HSE06 hybrid DFT predicts that an O vacancy with extra H and F, near the a-HfO2/a-InGaZn4O7 interface (in the amorphous InGaZn4O7, 0.6 Å away from interface 1) (remark: one site in one model; shallow levels aren't counted) has a thermodynamically stable charge state for all Fermi levels in the gap of amorphous InGaZn4O7 of 2 e. TASK gives interstitial H near the interface of amorphous Al2O3 on amorphous InGaZn4O7 (2.2 Å into the amorphous InGaZn4O7 from interface 1, bonded to 1 O at charge +1, bonded to 2 Ga at charge -1) (remark: one site in one model; shallow levels aren't counted) a thermodynamically stable charge state for all Fermi levels in the gap of amorphous InGaZn4O7 of 1 e.